{"compound": "InGaZnO₄ (amorphous)", "system": "In atom (bonded to 6 O; 3.57 Å from the defect) at interstitial H (charge +1; as a hydroxyl; nearest metals Zn at 2.4 Å, Ga at 2.5 Å, In at 2.8 Å, In at 2.9 Å and Zn at 2.9 Å)", "method": "LAK on r2SCAN geometries", "remark": "such values missed their lab check, which had only other elements; a learned potential made the glass; includes a lasting rearrangement of the glass", "¹¹⁵In quadrupole coupling C_Q (eQV_zz/h) [MHz]": 112}